Simulation summary

Within HSE06+D3, C18H12N4 [No. 2] (at a pressure of 0.5 GPa) is found to have a maximum first-shell H–neighbour separation r_max of 1.093 angstrom and a volumetric strain of -4.171 %.
phenanthrene (C14H10) (at a pressure of 4 GPa) was studied in r2SCAN+D3(BJ), where its maximum first-shell H–neighbour separation r_max equals 1.083 angstrom and its volumetric strain equals -16.71 %.
CH7N7O4 [No. 7] ((001)-plane biaxial strain: +3.6%) was studied in r2SCAN+D3(BJ), where its maximum first-shell H–neighbour separation r_max equals 1.018 angstrom.
C3H5N9 [No. 2] was studied in HSE06+D3, where its maximum first-shell H–neighbour separation r_max equals 1.092 angstrom.
C16H4F10N4 [P-1] (at 2 GPa) was studied in r2SCAN+D3(BJ), where its maximum first-shell H–neighbour separation r_max equals 1.083 angstrom and its volumetric strain equals -9.232 %.
C4H10NO5Re [No. 29] (at a pressure of 1 GPa) was studied in r2SCAN+D3(BJ), where its maximum first-shell H–neighbour separation r_max equals 1.097 angstrom and its volumetric strain equals -5.156 %.
Within HSE06+D3, C7H8S [No. 4] (at a pressure of 2 GPa) is found to have a maximum first-shell H–neighbour separation r_max of 1.345 angstrom and a volumetric strain of -13.54 %.
Within HSE06+D3, C30H12O4 [No. 2] is found to have a maximum first-shell H–neighbour separation r_max of 1.083 angstrom.
Within r2SCAN+D3(BJ), C12H10CuN12 [No. 2] ((001)-plane biaxial strain: -0.75%) is found to have a maximum first-shell H–neighbour separation r_max of 1.083 angstrom and an ε⊥ (normal to the (001) plane) of 0.364 %.
C36H32O4 [P-1] was studied in rVV10, where its maximum first-shell H–neighbour separation r_max equals 1.100 angstrom.
C10H16O5 [No. 1] was studied in rVV10, where its maximum first-shell H–neighbour separation r_max equals 1.104 angstrom.
Within HSE06+D3, C8H10 [P21/c] (at 1 GPa) is found to have a maximum first-shell H–neighbour separation r_max of 1.093 angstrom and a volumetric strain of -7.821 %.